Simulation summary

DFT (r2SCAN) predicts that ZnBeS₂ [Cm, no. 8] has a shear modulus of 47.5 GPa, a Young's modulus of 120 GPa, a Poisson ratio of 0.27, a density of 3.39 g/cm³, a hydrostatic bulk modulus of 86.2 GPa and a universal anisotropy index of 0.17.
DFT (r2SCAN) predicts that Ba₂MgRh₄Sn₃ [P-4m2, no. 115] has a shear modulus of 30.8 GPa, a Young's modulus of 82.5 GPa, a Poisson ratio of 0.34, a density of 7.72 g/cm³, a hydrostatic bulk modulus of 85.5 GPa and a universal anisotropy index of 0.27.
DFT (r2SCAN) gives FeRh₃Ga₄ [P4/mmm, no. 123] a shear modulus of 76.1 GPa, a Young's modulus of 200 GPa, a Poisson ratio of 0.31, a density of 10 g/cm³, a hydrostatic bulk modulus of 177 GPa and a universal anisotropy index of 0.16.
DFT (r2SCAN) gives Sc₂PdPt [P4/mmm, no. 123] a shear modulus of 43.5 GPa, a Young's modulus of 118 GPa, a Poisson ratio of 0.36, a density of 9.15 g/cm³, a hydrostatic bulk modulus of 137 GPa and a universal anisotropy index of 0.16.